transition-state theory on RPBE//r2SCAN+rVV10 gives the reaction O-H* + Si2Cl6 → O-Si(SiCl3)Cl2* + HCl (first ligand exchange; SiCl3 = trichlorosilyl) on hydroxylated bixbyite In2O3(111), with 3.4 bridging OH per nm² (1.78 nm² cell) (remark: r2SCAN+rVV10 missed its lab check on barriers; other bonds change too) a log10 of the gas-surface reaction rate in s⁻¹ per free site at a reactant gas pressure of 1 Torr and 400 °C of -7.7.

r2SCAN+rVV10 gives the reaction SiH3Cl(g) → SiH3* + Cl* (dissociative adsorption) at neighbouring atoms of two dimers in one row (bare Si and bare Si) on H-terminated Si(001)-(2×1) except at the reaction site (2.36 nm² slab cell) (remark: this method missed its lab check on barriers) a barrier height referenced to the adsorbed state of 0.23 eV, an apparent activation energy (TS relative to the separated reactants) of -0.08 eV, a barrier for the reverse reaction of 2.46 eV and a ΔE‡_overall, largest rise from any state to a subsequent one of 0.23 eV.

r2SCAN+rVV10 predicts that one NH3 molecule in hydrogenated amorphous silicon (a-Si:H) containing 10% hydrogen (H$_{12}$Si$_{108}$ supercell) (at one cell's bottleneck, in a ring of 10 Si atoms, centred 1.32 Å from the nearest atom of the undisturbed glass, closest contact H to H 1.62 Å, at the transition state) (remark: a learned potential made the glass; for the intact gas, which may also react with the glass; a lower path may be missing) has a net molecular charge (Bader) of -0.11 e, a length of the molecule's longest bond of 1.023 Å, a maximum atomic displacement of the glass of 1.03 Å and a strain energy of the glass network of 1.20 eV.

r2SCAN+rVV10 predicts that the polar Pca2₁ phase of Hf$_{0.5}$Zr$_{0.5}$O$_2$ with 3.12 cat.% Ge and 3.12 cat.% Ti (σ = 0, Hf$_{15}$Zr$_{15}$GeTiO$_{64}$ SQS (one configuration), monodomain, direction 1 = longest axis, direction 3 = +P defined from the fluorite structure) (remark: not checked against measurements) has a d$_{33}$ of -2.6 pm/V, a d$_{31}$ of -6.6 pm/V, a d$_{32}$ of -2.5 pm/V, a d$_{15}$ of -6.1 pm/V, a d$_{24}$ of 9.3 pm/V and a clamped-film piezoelectric coefficient d33,f along c of -4.90 pm/V.

r2SCAN+rVV10 predicts that ZrO$_2$, tetragonal, S.G. P42/nmc, cation sites 12.5% Gd and 12.5% Nb (0 GPa, Zr$_{24}$Gd$_4$Nb$_4$O$_{64}$ quasirandom supercell, single configuration) (remark: this method missed its lab check) has a tr(ε^S)/3 (static, relative) of 35.8, a lowest eigenvalue of the clamped static dielectric tensor of 23.1, an intermediate principal clamped static permittivity ε^S of 41.0 and a highest principal component of the static clamped-strain permittivity of 43.3.

RPBE//rev-vdW-DF2 gives the Ru(cyclo[CH$_2$CHCHCHCHCH])(C$_6$H$_6$) surface species on (10$\bar{1}$5)-oriented ruthenium (remark: the same calculation in rev-vdW-DF2 missed its lab check) a formation energy with Ru(s), CH$_4$(g) and H$_2$(g) as reference states of 12.78 eV.

ωB97M-V//r2SCAN+rVV10 predicts that TiCl$_4$ on clean anatase TiO$_2$(001) (molecularly adsorbed at 0.78 per nm²) (remark: not checked against measurements; partly dissociated, with a bond stretched by over 18%; the real surface's reconstruction is left out; at best metastable, as a reacted form is lower in r2SCAN+rVV10; a bond of the surface opens) has an E$_{ad}$ (negative values indicate attraction to the surface) of -3.47 eV.

HISS gives substitutional Au on the Si site (Au$_{Si}$) in alpha-quartz SiO$_2$ (P3$_2$21, no. 154) (overall spin moment 0 μB when the defect charge is -1, 1 μB when it is -2) (remark: a lower electronic state was found; such values missed their lab check) a vertical optical ionization energy, electron to the conduction band, initial charge state -2 of 4.51 eV and an E$_{em}$^vert (h⁺ capture, initial q = -2) of 4.46 eV.

r2SCAN ΔSCF predicts that the P-P pair (P$_{Si}$–P$_{C}$) in 4H-SiC (P6$_3$mc, no. 186) (4H polytype, charge 0, on the C site with 4 Si at 1.88 to 1.90 Å and the Si site with 4 C at 1.88 to 1.89 Å, atom: P with 3 Si at 2.14 to 2.15 Å and 1 P at 2.40 Å, part of the defect) (remark: such values missed their lab check, which had only other elements) has a ΔE$_B$(P 2p) relative to P_Si (q = +1) of -4.10 eV, a P 2p BE shift due to initial-state effects, relative to the P-on-Si defect at q = +1 of -3.86 eV and a final-state screening term in ΔE$_B$(P 2p) relative to P_Si(q = +1) of -0.24 eV.

scalar-relativistic r2SCAN gives an isolated pair of neutral W and Ir atoms (lowest electronic state found) an energy of the second-lowest electron configuration found relative to the lowest at r = 1.6 Å of 0.68 eV and an energy of the second-lowest electron configuration found relative to the lowest at r = 2 Å of 0.81 eV.

r2SCAN on r2SCAN+rVV10 geometries predicts that a surface Ir atom (bonded to 9 Ir, and to O of the adsorbate; 0.1 Å above the adsorbate-free surface's top heavy atom) beside intact adsorbed acetone on uncovered (111) face of iridium (areal coverage of 0.98 per square nanometer) has a Q$_{Bader}$ of Ir (ground state) of 0.15 e and an atoms-in-molecules (AIM) charge on Ir with the core vacancy present and its charge counted of -0.01 e.

HSE06 ΔSCF on r2SCAN geometries gives an In atom (with a share of the trapped electrons; neighbours O at 2.12, 2.23, 2.29 and 2.51 Å; H at 2.33 Å; nearest metal In at 2.98 Å; 2.1 Å from the defect) at an O vacancy holding one H (charge -1; as H on metal; the missing O was bonded to 2 In and 1 Zn; nearest metals Zn at 1.8 Å, In at 2.1 Å, In at 2.3 Å, In at 3.3 Å and In at 3.4 Å) in amorphous 2:1:3 indium-gallium-zinc oxide (remark: not checked against measurements; a learned potential made the glass; metals trap two of the electrons, and in HSE06 such forms are almost never as stable as charge +1; includes a lasting rearrangement of the glass; without the cell's charged background, about 0.2 eV higher per unit of positive charge) an E$_B$(In 3d) − ⟨E$_B$(In 3d, defect-free film)⟩ of -0.12 eV.

r2SCAN meta-GGA predicts that CaPtSi (P213) (r2SCAN structure) has a product of bulk resistivity and electron mean free path, ρ₀λ, for constant mean free path of 37.3 ×10⁻¹⁶ Ω m².

PBEsol ΔSCF on HSE06 geometries gives a Si atom (bonded to 1 O at 1.64 Å and 3 Si at 2.30 to 2.38 Å; 3.7 Å from the defect's centre; 2.4 Å into the Si from the interface) at an N vacancy (charge +1; 1.0 Å into the amorphous Si4O5N2 from the interface) in a stack of Si$_4$O$_5$N$_2$ on (001)-oriented Si (remark: atoms' shifts narrowly missed their lab check; one small model of the interface; atoms move off their sites; the frozen core made Si's shifts 12% too large in test molecules) a ΔBE (Si 2p, same atom, with defect minus without) of 0.41 eV, an initial-state term of ΔE$_B$(Si 2p) relative to the same atom in the defect-free model of 0.57 eV and a Si 2p chemical shift due to final-state effects, relative to the same atom in the defect-free system of -0.16 eV.

r2SCAN+rVV10 predicts that the ligand transfer F* + AlCl(CH3)2 → Cl* + AlF(CH3)2, which hands Cl to a top Sc atom (originally bonded to 5 F) on ScF$_3$(100) (5-fold-coordinated site) (lateral cell area of 1.62 nm²) has a ZPE correction to the adsorption energy before reaction of 0.08 eV and a zero-point energy correction to the reaction energy, from separated reactants to separated products of 0.00 eV.

r2SCAN+rVV10 predicts that Si DB with Si_2O backbonding near the SiO$_2$/Si(001) interface (1.2 Å into the Si from interface 1, total charge 0, reaction: Si• + HCl → Si-Cl + H) (remark: one path at one site in one model; the released atom ends up bonded, not free; an end point may not be fully relaxed; the path dips below its start; not checked against measurements) has an E$_{IS}$ − E(DB⁰) − E(HCl, gas) of 0.04 eV.